Simulation summary

Within Boltzmann equation in the hybrid HSE06, beta-dialuminium titanium pentaoxide is found to have a κC/(κP + κC) at 300 K (phonon BTE, HSE06) of 7.72 %, a κL,max/κL,min (HSE06, 300 K) of 1.22, a mean relative phonon linewidth at 300 K (HSE06) of 2.8 % and an average lattice thermal conductivity at 300 K from the Boltzmann transport equation (HSE06) of 11.43 W m-1 K-1. In experiments on Al2TiO5 (Cmcm), the thermal conductivity is 2 W/(m K) (orthorhombic, ceramic, 293 K).
orthorhombic CuGaSSe (space group I2₁2₁2₁) was studied in Boltzmann equation in the hybrid HSE06, where its κC/(κP + κC) at 300 K (phonon BTE, HSE06) equals 2.00 %, its ratio of maximum to minimum directional lattice thermal conductivity at 300 K from the Boltzmann transport equation with HSE06 equals 1.07, its lattice thermal conductivity along the least conductive direction at 300 K (BTE, HSE06) equals 6.30 W m-1 K-1, its HSE06-BTE average phonon linewidth normalized by frequency at 300 K equals 2.90 % and its average lattice thermal conductivity at 300 K (HSE06) equals 6.54 W m-1 K-1.
tetragonal CdLi₂S₄Sn (space group I-4) was studied in Boltzmann equation in the hybrid HSE06, where its κC/(κP + κC) at 300 K (phonon BTE, HSE06) equals 1.47 %, its ratio of maximum to minimum directional lattice thermal conductivity at 300 K from the Boltzmann transport equation with HSE06 equals 1.27, its lattice thermal conductivity along the least conductive direction at 300 K (BTE, HSE06) equals 5.35 W m-1 K-1, its HSE06-BTE average phonon linewidth normalized by frequency at 300 K equals 1.41 % and its average lattice thermal conductivity at 300 K (HSE06) equals 5.8 W m-1 K-1.
Within Boltzmann equation in the hybrid HSE06, tetragonal Ca₂OPb₂Sc₂ (space group I4/mmm) is found to have a κC/(κP + κC) at 300 K (phonon BTE, HSE06) of 4.13 % and a mean relative phonon linewidth at 300 K (HSE06) of 2.6 %.
Within Boltzmann equation in the hybrid HSE06, orthorhombic ZnTiN₂ (zinc titanium nitride) (space group Pna2₁) is found to have a κC/(κP + κC) at 300 K (phonon BTE, HSE06) of 0.92 %, a ratio of maximum to minimum directional lattice thermal conductivity at 300 K from the Boltzmann transport equation with HSE06 of 1.03, a lattice thermal conductivity along the least conductive direction at 300 K (BTE, HSE06) of 24.58 W m-1 K-1, a HSE06-BTE average phonon linewidth normalized by frequency at 300 K of 1.21 % and an average lattice thermal conductivity at 300 K (HSE06) of 24.9 W m-1 K-1.
ilmenite cadmium metatitanate was studied in Boltzmann equation in the hybrid HSE06, where its κC/(κP + κC) at 300 K (phonon BTE, HSE06) equals 8.00 %, its ratio of maximum to minimum directional lattice thermal conductivity at 300 K from the Boltzmann transport equation with HSE06 equals 1.20, its lowest principal lattice thermal conductivity κ_lat at T = 300 K with the HSE06 hybrid functional equals 4.90 W m-1 K-1, its HSE06-BTE average phonon linewidth normalized by frequency at 300 K equals 3.20 % and its average lattice thermal conductivity at 300 K from the Boltzmann transport equation (HSE06) equals 5.59 W m-1 K-1.
orthorhombic GaGd₃O₆ (space group Cmc2₁) was studied in Boltzmann equation in the hybrid HSE06, where its κC/(κP + κC) at 300 K (phonon BTE, HSE06) equals 8.89 % and its mean relative phonon linewidth at 300 K (HSE06) equals 2.2 %.
monoclinic Li₅NbO₅ (space group C2/m) was studied in Boltzmann equation in the hybrid HSE06, where its κC/(κP + κC) at 300 K (phonon BTE, HSE06) equals 23.47 %, its κL,max/κL,min (HSE06, 300 K) equals 2.3, its lowest principal lattice thermal conductivity κ_lat at T = 300 K with the HSE06 hybrid functional equals 2.31 W m-1 K-1, its mean relative phonon linewidth at 300 K (HSE06) equals 7.1 % and its average lattice thermal conductivity at 300 K from the Boltzmann transport equation (HSE06) equals 3.39 W m-1 K-1.